DFT results

* K2PbRh2O6 in C2/m: DFT-r2SCAN electrons per atom (filled shells, K 3p) 5.9, band centre from the valence band top (filled shells, K 3p) -13.46 eV, electrons per atom (filled shells, Pb 6s) 1.2, band centre from the valence band top (filled shells, Pb 6s) -6.93 eV, electrons per atom (filled shells, Pb 6p) 0.9, band centre from the valence band top (filled shells, Pb 6p) -4.77 eV